{"formula": "C₁₂H₂₂CaO₁₄", "sg": "C2, No. 5", "xc": "r²SCAN+rVV10", "volume [Å³ per atom]": 8.1}
{"formula": "Sr₂ZnGa₃", "sg": "Fmmm, No. 69", "xc": "r2SCAN", "states at the Fermi level per eV per atom of its element (Sr 4d)": 0.65, "states at the Fermi level per eV per atom of its element (Zn 3d)": 0.012, "states at the Fermi level per eV per atom of its element (Ga 4s)": 0.017, "states at the Fermi level per eV per atom of its element (Ga 4p)": 0.67}